Simulation summary

r2SCAN gives Hf3SnO8 (P2) (at 300 K) a κph of 11 W/mK, a κ_lat without phonon-isotope scattering of 11 W/mK, a lattice thermal conductivity of a polycrystal with 100 nm grains of 6.8 W/mK, a phononic thermal diffusivity of 4.4 mm²/s, a heat capacity at constant volume (Cv) of 2.60 MJ/(m³ K) and a mode-heat-capacity-weighted average anharmonic linewidth as a percentage of frequency of 1.3.
r2SCAN gives Y2Zr8O19 (P-4m2) a max. electronic part of the linear EO coefficient r of 0.21 pm/V.